DFT results

- MgNiO2 (space group R-3m), temperature: 300, mass of: Mg, mass: 58.7: Boltzmann equation in the hybrid HSE06, with Mg's mass set to 58.7 (remark: without scattering by spins) mean lattice thermal conductivity at 300 K by the Boltzmann equation in HSE06, with one element's mass changed 24.42 W/(m K), lattice thermal conductivity in its best direction at 300 K by the Boltzmann equation in HSE06, with one element's mass changed 24.96 W/(m K), lattice thermal conductivity in its worst direction at 300 K by the Boltzmann equation in HSE06, with one element's mass changed 24.15 W/(m K), ratio of the best direction's lattice thermal conductivity to the worst's at 300 K by the Boltzmann equation in HSE06, with one element's mass changed 1.03, mean lattice thermal conductivity with one isotope of each element at 300 K by the Boltzmann equation in HSE06, with one element's mass changed 25.39 W/(m K), lattice thermal conductivity along a at 300 K by the Boltzmann equation in HSE06, with one element's mass changed 24.15 W/(m K)